Calculated properties

Bis(cyclopentadienyl)nickel adsorbed on a full inhibitor layer of (dimethylamino)trimethylsilane (bound by SiMe3(NMe2) + H* → SiC3H9* + C2H7N; 0.7 per nm²) on methylated amorphous SiO2 (a model of SiOCH), with 2.8 Si-CH3 and 1.4 OH per nm² (1.45 nm² cell) was studied in transition-state theory on optB88-vdW//r2SCAN+rVV10 (remark: not checked against measurements; one patch of a glass that a learned potential made; the slab may have a lower form; with estimated vibrations), where its Arrhenius desorption activation energy of the intact molecule at 250 °C equals 0.65 eV, its log10 of the first-order rate constant for molecular desorption in s⁻¹ at 150 °C equals 8.4, its log10 of the first-order rate constant for molecular desorption in s⁻¹ at 250 °C equals 9.9 and its log10 of the first-order rate constant for molecular desorption in s⁻¹ at 350 °C equals 10.9. Within transition-state theory on r2SCAN+rVV10, bis(ethylcyclopentadienyl)ruthenium adsorbed on aminated monoclinic HfO2(001), with 3.8 bridging NH2 and 3.8 bridging OH per nm² (1.06 nm² cell) (remark: not checked against measurements; crowded by its periodic images; the slab has a lower form) is found to have an Arrhenius desorption activation energy of the intact molecule at 250 °C of 0.88 eV, a log10 A (s⁻¹), molecular desorption, 250 °C of 17.9, a log10 of the first-order rate constant for molecular desorption in s⁻¹ at 150 °C of 7.3, a log10 of the first-order rate constant for molecular desorption in s⁻¹ at 250 °C of 9.4, a log10 of the first-order rate constant for molecular desorption in s⁻¹ at 350 °C of 10.7 and a log10 of the first-order rate constant for molecular desorption in s⁻¹ at 450 °C of 11.7. Within transition-state theory on rev-vdW-DF2//r2SCAN+rVV10, bis(ethylcyclopentadienyl)ruthenium adsorbed on a full inhibitor layer of phenol (bound by phenol → C6H5O* + ½ H2; 2.5 per nm²), less one molecule per cell, on pristine Ru(0001) (simulation cell cross-section 1.57 nm²) (remark: not checked against measurements; with estimated vibrations) is found to have an Arrhenius desorption activation energy of the intact molecule at 250 °C of 0.77 eV, a log10 of the first-order rate constant for molecular desorption in s⁻¹ at 150 °C of 9.1, a log10 of the first-order rate constant for molecular desorption in s⁻¹ at 250 °C of 10.9 and a log10 of the first-order rate constant for molecular desorption in s⁻¹ at 350 °C of 12.0. Within transition-state theory on optB88-vdW//r2SCAN+rVV10, RuO4 adsorbed on a full inhibitor layer of methanesulfonic acid (bound by MeSO3H → CH3SO3* + ½ H2; 5.6 per nm²), less one molecule per cell, on pristine (100) surface of TiN (simulation cell cross-section 1.78 nm²) (remark: not checked against measurements; with estimated vibrations) is found to have an Arrhenius desorption activation energy of the intact molecule at 250 °C of 4.01 eV, a log10 of the first-order rate constant for molecular desorption in s⁻¹ at 150 °C of -30.9, a log10 of the first-order rate constant for molecular desorption in s⁻¹ at 250 °C of -21.8 and a log10 of the first-order rate constant for molecular desorption in s⁻¹ at 350 °C of -15.6. Within transition-state theory on optB88-vdW//r2SCAN+rVV10, dimethylbis(methylcyclopentadienyl)hafnium adsorbed on a full inhibitor layer of bis(dimethylamino)dimethylsilane (bound by SiMe2(NMe2)2 → SiC4H12N* + C2H6N*; 1.3 per nm²) on bare W(110) (1.48 nm² cell) (remark: not checked against measurements; with estimated vibrations) is found to have an Arrhenius desorption activation energy of the intact molecule at 250 °C of 0.72 eV, a log10 of the first-order rate constant for molecular desorption in s⁻¹ at 150 °C of 9.7, a log10 of the first-order rate constant for molecular desorption in s⁻¹ at 250 °C of 11.4 and a log10 of the first-order rate constant for molecular desorption in s⁻¹ at 350 °C of 12.5. H2 adsorbed on β-Si3N4(0001) with 6.0 OH and 6.0 NH per nm², carrying the product of O-H* + Ru(EtCp)(NC4H4) → O-Ru(EtCp)* + pyrrole (1.50 nm² cell) was studied in transition-state theory on optB88-vdW//r2SCAN+rVV10 (remark: not checked against measurements; the slab has a lower form), where its Arrhenius desorption activation energy of the intact molecule at 250 °C equals 0.42 eV, its log10 of the first-order rate constant for molecular desorption in s⁻¹ at 150 °C equals 10.3, its log10 of the first-order rate constant for molecular desorption in s⁻¹ at 250 °C equals 11.2, its log10 of the first-order rate constant for molecular desorption in s⁻¹ at 350 °C equals 11.9 and its log10 of the first-order rate constant for molecular desorption in s⁻¹ at 450 °C equals 12.3. Within transition-state theory on HSE06-D3(BJ)//r2SCAN+rVV10, bis(ethylcyclopentadienyl)ruthenium adsorbed on a full inhibitor layer of (dimethylamino)trimethylsilane (bound by SiMe3(NMe2) → SiMe3(NMe2)*; 0.9 per nm²) on non-crystalline Al$_{2}$O$_{3}$ with an areal fluorine density of 7.2 atoms nm⁻² (simulation cell cross-section 1.11 nm²) (remark: not checked against measurements; crowded by its periodic images; one patch of a glass that a learned potential made; the slab has a lower form; with estimated vibrations) is found to have an Arrhenius desorption activation energy of the intact molecule at 250 °C of 1.06 eV, a log10 of the first-order rate constant for molecular desorption in s⁻¹ at 150 °C of 5.6, a log10 of the first-order rate constant for molecular desorption in s⁻¹ at 250 °C of 8.0 and a log10 of the first-order rate constant for molecular desorption in s⁻¹ at 350 °C of 9.6.